First-principles data

[HSE06] ferroelectric LiNbO₃ [R3c, no. 161], Moᵢ (remark: a lower state may be missing; an unsure finite-size correction; a charge may not be stable; the guest may have taken a host atom's site; this method missed its lab check on levels): zero phonon line (hole capture at charge +5) = 2.64 eV, relaxation energy (hole capture at charge +5) = 1.39 eV, mean phonon energy (hole capture at charge +5) = 74 meV, lower bound on the Huang Rhys factor (hole capture at charge +5) = 18.8, classical barrier to nonradiative capture (hole capture at charge +5) = 0.28 eV, emission peak if radiative (hole capture at charge +5) = 1.24 eV
[LAK on r2SCAN geometries] amorphous ternary oxide containing gallium and zinc in a mole ratio of 1 to 1, O atom (neighbours Ga at 1.84 Å (which has 3 O), Ga at 1.84 Å (4 O), Zn at 1.98 Å (4 O); 2.98 Å from the defect) at an O vacancy (charge +1; the missing O was bonded to 1 Ga and 2 Zn; nearest metals Ga at 1.7 Å, Zn at 2.0 Å, Zn at 2.1 Å, Zn at 2.9 Å and Zn at 3.8 Å) (remark: a learned potential made the glass; this form is never the stable one in HSE06): net s spin on the atom (in its PAW sphere) = 0.006 electrons, net p spin on the atom (in its PAW sphere) = 0.058 electrons
[B2GP-PLYP-D3(BJ)//ωB97X-D3(BJ)] gas-phase dissociative ionization e⁻ + GeMeI2 → GeI2⁺ + CH3 + 2 e⁻ (remark: not checked against measurements): thermochemical threshold energy at 0 K = 10.26 eV
[transition-state theory on r2SCAN+rVV10] hydrogenated amorphous silicon carbonitride (a-SiCN:H, 39 at.% H, Si₃₆N₂₂C₂₈H₅₄ cell), reaction Si-H + H2O → Si-OH + H2 of one molecule with one Si-H bond, for cleavage of one typical Si–H bond of length 1.5 Å, Si center bound to 1 H, 1 N and 2 C, departing H bound to 1 Si (remark: not checked against measurements; the glass is a bond-switching model; may be several orders of magnitude too high; no tunnelling or back reaction): log10 of the rate constant in s⁻¹ (once the molecule is beside the bond, 25 °C) = -19.6, log10 of the rate per bond in s⁻¹ (in equilibrium with the gas at 1 bar, 25 °C) = -19.7
[HISS] 4H-SiC, Ptᵢ, spin magnetic moments of 1 and 0 μB in charge states +1 and 0, respectively: mass-weighted displacement ΔQ between the charge states (+1/0) = 2.36 amu^½ Å, largest displacement of an atom between the charge states (+1/0) = 0.20 Å
[r2SCAN+rVV10//rev-vdW-DF2] the reaction CH2CN* → CHCN* + H* on Al-terminated RuAl(100) (remark: not checked against measurements): reaction energy (each species adsorbed separately) = 0.63 eV
[r2SCAN on r2SCAN+rVV10 geometries] SiO₂ (amorphous, ordinary density, from bond switching), one N2 molecule (remark: not checked against measurements; the glass is a bond-switching model): solution energy at the lowest site (from the free gas, negative if bound, median over 5 cells) = -0.06 eV
[rev-vdW-DF2] ReO3Me adsorbed on bare Cu(111), adsorbed as the whole molecule, 1.14 per square nanometre (remark: the same calculation in r2SCAN+rVV10 missed its lab check): adsorption energy (negative if bound) = -0.53 eV
[r2SCAN+rVV10//rev-vdW-DF2] dissociation of adsorbed cyclo[CCHCHCHCHCH] into cyclo[CCCHCHCHCH]* and H* on Ir(111) (remark: the same calculation in rev-vdW-DF2 missed its lab check): activation barrier from the adsorbed reactant = 1.17 eV
[RPBE-D3//r2SCAN+rVV10] HNEtMe adsorbed on bare α-Al2O3(0001), adsorbed as the whole molecule, 0.73 per square nanometre: adsorption energy (negative if bound) = -2.09 eV
[rev-vdW-DF2] *SiFN(CH₃)₂ → *N(CH₃)₂ + *SiF on the Si-terminated (111) facet of C54-TiSi₂: N-Si distance in the transition state (breaking bond) = 2.14 Å, magnitude of the transition state's imaginary frequency (rigid slab) = 51 cm-1, net Bader charge on the adsorbate in the transition state = -0.75 e, zero-point correction to the forward barrier = -0.03 eV
[scalar-relativistic r2SCAN] an isolated pair of neutral Mg and Pb atoms, lowest electronic state found, classical scattering by the repulsive part of the potential, Pb striking Mg at rest, by laboratory energy (remark: not checked against measurements): nuclear stopping cross section (at 952 eV) = 739 eV Å², nuclear stopping cross section (at 2857 eV) = 1350 eV Å², nuclear stopping cross section (at 9525 eV) = 2290 eV Å², nuclear stopping cross section (at 28575 eV) = 3420 eV Å²
[r²SCAN] HfO₂ [P2₁/c, no. 14], baddeleyite type, a < b < c, β = 100°, shear plane (101), shear direction [010], all other σij = 0: volume change (at 1.4% shear strain) = 0.0 %, volume change (at 3.5% shear strain) = 0.1 %, volume change (at 7% shear strain) = 0.6 %, volume change (at 10.5% shear strain) = 1.2 %, volume change (at 14% shear strain) = 2.0 %, volume change (at 15.8% shear strain) = 2.5 %
[HISS] single hydrogen atom at an oxygen vacancy site in a-InGaZnO₄, site mean (remark: a learned potential made the glass; not checked against measurements; in r2SCAN it would probably ionise first at some sites): lowest single-hop barrier (charge +1, from H on metal to a hydroxyl) = 1.55 eV, lowest single-hop barrier (charge +1, H moves among the metals) = 1.99 eV
[optB88-vdW//r2SCAN+rVV10] amorphous WO3 with 4.1 OH per nm² (a model of tungsten's native oxide), carrying the product of O-H* + Ru(EtCp)2 → O-Ru(EtCp)* + EtCpH, reaction Ru(EtCp)* + H2 → RuH* + EtCpH, 1.46 nm² supercell (remark: not checked against measurements; a structure isn't fully relaxed; one patch of a glass that a learned potential made; the reference surface relaxed to a lower form): reaction energy (from the separated reactants to the adsorbed products) = 1.27 eV, desorption energy of the gaseous product = 1.50 eV
[PBEsol ΔSCF on r2SCAN+rVV10 geometries] pristine NiAl (110) facet, C atom (in C2H6ClSi; bonded to 3 H and Si; one of 2 alike) of reacted SiMe2Cl2 (split into C2H6ClSi (on Al and Ni) and Cl (on Al and Ni)), at a coverage of 1.08/nm² (remark: its lab check passed, but had no case like this; other products may be lower): core-level C 1s binding energy (from the Fermi level, calibrated to one measured line) = 283.82 eV